Calculated properties

Compound & Space group & Method & Single-axis rms displacement u$_{rms}$ (Mg, 298 K) [Å] & Single-axis rms displacement u$_{rms}$ (H, 298 K) [Å] & Single-axis rms displacement u$_{rms}$ (P, 298 K) [Å] & Single-axis rms displacement u$_{rms}$ (O, 298 K) [Å] \\
\hline
Mg(H$_{2}$PO$_{4}$)$_{2}$·2H$_{2}$O & No. 14 & r2SCAN+rVV10 & 0.090 & 0.160 & 0.089 & 0.120 \\